Simulation summary

When MoS2 (space group P-6m2) is calculated with r2SCAN+D4, the magnetic moment per atom is 0.00 μ_B/atom.
When trigonal Bi<sub>2</sub>O<sub>6</sub>SnTl<sub>2</sub> (space group P-3, No. 147) is calculated with DFT-HSE06, the calculated bandgap energy is 2.27 eV.
When Th3P4-type As<sub>4</sub>Th<sub>3</sub> is calculated with DFT-r2SCAN, the V/N is 25.2 A^3/atom.
In experiments on As2Se3 (amorphous), the density is 4.62 g/cm³ (bulk glass). We ran rev-vdW-DF2 on rhombohedral As<sub>2</sub>Se<sub>3</sub> (space group R-3m, No. 166) and found that its density is 5.54 g/cm³ and its energy relative to competing phases is -31 meV atom⁻¹.
We ran DFT-r2SCAN on CaIrCuH6 (space group R3m) and found that its formation enthalpy is -0.39 eV per atom.
When kieserite-type MgSeO<sub>4</sub>·H<sub>2</sub>O (space group C2/c, No. 15) is calculated with DFT-r2SCAN, the calculated bandgap energy is 4.56 eV.
We ran r2SCAN+rVV10 on monoclinic K<sub>2</sub>OS<sub>2</sub>Ti (space group C2/c, No. 15) and found that its magnetic moment per atom is 0.00 μ_B/atom.
When orthorhombic BiCs<sub>2</sub>H<sub>2</sub>In (space group Imm2, No. 44) is calculated with r2SCAN+rVV10, the formation enthalpy is -0.40 eV per atom.